Simulation summary

[r2SCAN] LaYAl2 in Amm2: mean Bader basin volume (La) = 26.9 Å³, mean Bader basin volume (Y) = 20.2 Å³, mean Bader basin volume (Al) = 32.2 Å³
[r2SCAN] Ru5GaAl4 in P4/mmm: nearest neighbours (Ru–Al) = 2.58 Å, nearest neighbours (Ru–Ga) = 2.59 Å
[r2SCAN+U+rVV10] Rb2NaCrI6 in C2/m: formation energy = -1.19 eV/atom
[r2SCAN+rVV10] Ba3Zn in Cmcm: resistivity times mean free path along worst axis = 74.1 ×10⁻¹⁶ Ω m², spin polarisation of current = 7 %